## NiAs-type magnesium telluride, temperature: 300, carriers: electrons, doping: 19
AMSET in r²SCAN with spin-orbit coupling results
μ$_{e}$ (AMSET, 300 K): 101 cm²/(V s)
thermoelectric power from AMSET for 10¹⁹ electrons/cm³ at 300 K: -197 uV/K
n-type PF_max at 300 K calculated with AMSET: 15.7 μW/(cm K²)

## Ag$_{2}$CdSiS$_{4}$ (space group I$\bar{4}$2m), temperature: 300, carriers: electrons, doping: 19
AMSET in r²SCAN with spin-orbit coupling results
μ$_{e}$ (AMSET, 300 K): 151 cm²/(V s)
thermoelectric power from AMSET for 10¹⁹ electrons/cm³ at 300 K: -135 uV/K
n-type PF_max at 300 K calculated with AMSET: 5.2 μW/(cm K²)